{"compound": "trigonal KLiSnBr6", "space_group": "#163", "method": "r²SCAN+rVV10", "quadrupole coupling size (Li) [MHz]": 0.0079, "highest NQR line (Li) [MHz]": 0.0039, "field gradient Vzz (Sn) [×10²¹ V/m²]": -0.46, "field gradient's asymmetry (Sn)": 0.00, "field gradient Vzz (Br) [×10²¹ V/m²]": 37.7, "field gradient's asymmetry (Br)": 0.20}
{"compound": "Rb3K2IO6", "space_group": "C2/m", "method": "r2SCAN", "quadrupole coupling size (I) [MHz]": 6.22, "highest NQR line (I) [MHz]": 1.77}